DFT results

Compound & Space group & Case & Theory & Remark & Result \\
\hline
gallium nitride & - & Si-Ca pair (Si_Ga–Ca_Ga), global-minimum configuration found for each charge state & HSE06 & not checked against measurements & formation enthalpy change ΔHf of the defect (q = +1, EF = E_VBM) at -1.5% hydrostatic volumetric strain 106 meV; formation enthalpy change ΔHf of the defect (q = +1, EF = E_VBM) at +1.5% hydrostatic volumetric strain -106 meV; change in defect formation energy at -2% biaxial strain in the (001) plane for charge state +1, with the Fermi level at the VBM 350 meV; change in defect formation energy at +2% biaxial strain in the (001) plane for charge state +1, with the Fermi level at the VBM -247 meV; ΔE_form (-1% strain, uniaxial stress ∥ [100], q = +1, EF at VBM, most stable orientation) 78 meV; ΔE_form (+1% strain, uniaxial stress ∥ [100], q = +1, EF at VBM, most stable orientation) -58 meV \\
gallium arsenide & - & interstitial Co (Co_i), global-minimum configuration found for each charge state & HSE06 & - & formation enthalpy change ΔHf of the defect (q = +1, EF = E_VBM) at -1.5% hydrostatic volumetric strain 48 meV; formation enthalpy change ΔHf of the defect (q = +1, EF = E_VBM) at +1.5% hydrostatic volumetric strain -45 meV; change in defect formation energy at -2% biaxial strain in the (001) plane for charge state +1, with the Fermi level at the VBM 151 meV; change in defect formation energy at +2% biaxial strain in the (001) plane for charge state +1, with the Fermi level at the VBM 64 meV; ΔE^f (q = +1, EF = Ev, σ ∥ [110], ε = -1%) 77 meV; ΔE^f (q = +1, EF = Ev, σ ∥ [110], ε = +1%) 16 meV \\
monoclinic zirconia & - & Nb-Ge pair (Nb_Zr–Ge_Zr), global-minimum configuration found for each charge state & HSE06 & not checked against measurements & formation enthalpy change ΔHf of the defect (q = +1, EF = E_VBM) at -1.5% hydrostatic volumetric strain -152 meV; formation enthalpy change ΔHf of the defect (q = +1, EF = E_VBM) at +1.5% hydrostatic volumetric strain 127 meV; change in defect formation energy at -2% biaxial strain in the (001) plane for charge state +1, with the Fermi level at the VBM -730 meV; change in defect formation energy at +2% biaxial strain in the (001) plane for charge state +1, with the Fermi level at the VBM 482 meV; ΔE^f (q = +1, EF = Ev, σ ∥ [100], ε = -1%) -100 meV; ΔE^f (q = +1, EF = Ev, σ ∥ [100], ε = +1%) 102 meV \\
4H-SiC & P63mc & As on Si's site next to Be on Si's site, in its lowest form at each charge & HSE06 & not checked against measurements & hydrostatic strain-induced shift in formation energy for charge state q = 0 at ΔV/V = -1.5% 28 meV; hydrostatic strain-induced shift in formation energy for charge state q = 0 at ΔV/V = +1.5% -34 meV; E_form(ε_biax = -2%) − E_form(ε_biax = 0), (001) plane, q = 0 5 meV; E_form(ε_biax = +2%) − E_form(ε_biax = 0), (001) plane, q = 0 -96 meV; change in defect formation energy at -1% strain under uniaxial stress along [100] for charge state 0, most favorable orientation -8 meV; change in defect formation energy at +1% strain under uniaxial stress along [100] for charge state 0, most favorable orientation -27 meV \\
corundum (alumina) & - & N-Mg pair (N_O–Mg_Al), global-minimum configuration found for each charge state & HSE06 & the supercell may bias an open shell's anisotropy; not checked against measurements & hydrostatic strain-induced shift in formation energy for charge state q = 0 at ΔV/V = -1.5% 176 meV; hydrostatic strain-induced shift in formation energy for charge state q = 0 at ΔV/V = +1.5% -176 meV; E_form(ε_biax = -2%) − E_form(ε_biax = 0), (001) plane, q = 0 321 meV; E_form(ε_biax = +2%) − E_form(ε_biax = 0), (001) plane, q = 0 -374 meV; change in defect formation energy at -1% strain under uniaxial stress along [100] for charge state 0, most favorable orientation 48 meV; change in defect formation energy at +1% strain under uniaxial stress along [100] for charge state 0, most favorable orientation -80 meV \\
β-gallium oxide & C2/m, #12 & S-Li pair (S_O–Li_Ga), global-minimum configuration found for each charge state & HSE06 & not checked against measurements & hydrostatic strain-induced shift in formation energy for charge state q = 0 at ΔV/V = -1.5% 129 meV; hydrostatic strain-induced shift in formation energy for charge state q = 0 at ΔV/V = +1.5% -144 meV; E_form(ε_biax = -2%) − E_form(ε_biax = 0), (001) plane, q = 0 128 meV; E_form(ε_biax = +2%) − E_form(ε_biax = 0), (001) plane, q = 0 -234 meV; formation energy change ΔE_form of the defect in charge state 0 (uniaxial stress ∥ [100], +1% strain) -60 meV \\
aluminum nitride & - & Mg-Ca pair (Mg_Al–Ca_Al), global-minimum configuration found for each charge state & HSE06 & not checked against measurements & formation enthalpy change ΔHf of the defect (q = -1, EF = E_VBM) at -1.5% hydrostatic volumetric strain 335 meV; formation enthalpy change ΔHf of the defect (q = -1, EF = E_VBM) at +1.5% hydrostatic volumetric strain -332 meV; change in defect formation energy at -2% biaxial strain in the (001) plane for charge state -1, with the Fermi level at the VBM 977 meV; change in defect formation energy at +2% biaxial strain in the (001) plane for charge state -1, with the Fermi level at the VBM -1039 meV; ΔE_form (-1% strain, uniaxial stress ∥ [100], q = -1, EF at VBM, most stable orientation) 177 meV; ΔE_form (+1% strain, uniaxial stress ∥ [100], q = -1, EF at VBM, most stable orientation) -188 meV \\
HfO2 & Pca21 & Sr on Hf's site next to Y on Hf's site, in its lowest form at each charge & HSE06 & not checked against measurements & formation enthalpy change ΔHf of the defect (q = -1, EF = E_VBM) at -1.5% hydrostatic volumetric strain 429 meV; formation enthalpy change ΔHf of the defect (q = -1, EF = E_VBM) at +1.5% hydrostatic volumetric strain -416 meV; change in defect formation energy at -2% biaxial strain in the (001) plane for charge state -1, with the Fermi level at the VBM 614 meV; change in defect formation energy at +2% biaxial strain in the (001) plane for charge state -1, with the Fermi level at the VBM -619 meV; ΔE^f (q = -1, EF = Ev, σ ∥ [100], ε = -1%) 108 meV; ΔE^f (q = -1, EF = Ev, σ ∥ [100], ε = +1%) -107 meV \\